First-principles data

* tetragonal SrTiO3 (I4/mcm), -2% biaxial strain in the (001) plane: LDA total energy per atom referenced to zero strain 10.68 meV atom⁻¹, mean in-plane stress σ∥ (positive = tensile) -7.525 GPa
* FeNi5 (Cmmm), +4.5% uniaxial strain parallel to [001]: EAM (force field) total energy per atom referenced to zero strain 8.194 meV atom⁻¹, stress along the uniaxial loading direction (positive for tension) 5.485 GPa